rev-vdW-DF2 on r²SCAN+rVV10 geometries gives the reaction Si-O + H2O → Si-OH + H-O of one molecule with one Si-O bond in amorphous-phase SiO2 (at one 1.63 Å bond picked for a low transition state, with the attacked Si bonded to 4 O, and the leaving O to 2 Si at an angle of 117° to the bond) (remark: barely checked against measurements; a learned potential made the glass; probably about 0.2 eV too low, to judge by coupled cluster on molecules; the attacked bond doesn't fully break) a transition-state energy relative to the gas-phase molecule and pristine glass of 0.37 eV and an activation energy relative to the molecule's lowest-energy state next to the bond of 0.70 eV.